We ran HSE06 on orthorhombic BaAl2S4 in Ama2 and found that its computed bandgap energy is 4.72 eV. In the lab, BaAl2S4 (cubic, Pa-3) shows a band gap of 4.1 eV.

When cubic Hg3Se2Cl2 in I2_13 is calculated with r2SCAN+rVV10, the computed bandgap energy is 2.22 eV. Measurements on it find a band gap of 3.2 eV.